Calculated properties

Compound, Symmetry, Method, Remark, Result
MgPt5Sn, P4/mmm, PBEsol, -, reflectance (589 nm) 63.05 %; index of refraction at 589 nm 3.374; extinction coefficient k at 589 nm 4.171; index of refraction at 193 nm 1.451; extinction coefficient k at 193 nm 1.673; lowest optical-branch frequency at the BZ center (negative for an imaginary mode) 67.17 1/cm
CClN, No. 59, LDA, doubtful, hole eff. mass (directional harmonic avg.) 2.833 m0
CoPt2Ni9, No. 123, PBEsol, -, average DOS within approximately ±0.4 eV of the Fermi level 1.448 states/eV per atom; spin polarisation near the Fermi level -56.60 %; max. atomic spin moment ms 1.790 Bohr magnetons
SnHg2Zn3Se6, No. 5, r2SCAN, -, average DOS within approximately ±0.4 eV of the Fermi level 0.151 states/eV per atom